{"compound": "tantalum disilicide (TaSi2)", "space_group": "I4/mmm", "lab value": "TaSi2 (hexagonal, P6222): density = 9.14 g/cm³ (theoretical density)", "method": "r2SCAN", "D_calc [g/cm^3]": 9.05, "E_hull (compound itself excluded from the hull) [meV per atom]": 82, "cohesive energy [eV atom⁻¹]": 6.14, "electronic density of states at the Fermi level N(EF) [per eV per atom]": 0.26}
{"compound": "BaNb2O5", "space_group": "Cmmm", "method": "r2SCAN", "D_calc [g/cm^3]": 6.51, "E_hull (compound itself excluded from the hull) [meV per atom]": 26, "cohesive energy [eV atom⁻¹]": 6.63, "electronic density of states at the Fermi level N(EF) [per eV per atom]": 0.22}